Simulation summary

Formula; Symmetry; Case; Method; Mean distance to the nearest neighbour [Å]; Distance between the film's outermost nuclei [Å]; Shortest distance between two atoms [Å]
TaNbC2; #164; (10-10) surface, 13.5 Å thick; DFT-PBEsol; 2.208; 12.01; 2.133